Calculated properties

Compound & Space group & Theory & Median energy of the optical transitions [eV] \\
\hline
GaInO$_{3}$ & P6$_{1}$, no. 169 & TASK & 11.31 \\
LuO$_{8}$Ta$_{2}$Y & I-4, no. 82 & TASK & 10.32 \\
Mg$_{2}$Pb$_{3}$Se$_{3}$Te$_{2}$ & Imm2, no. 44 & r2SCAN0 & 4.112 \\
Cd$_{5}$SeTe$_{7}$Zn$_{3}$ & Pmm2, no. 25 & TASK & 5.660 \\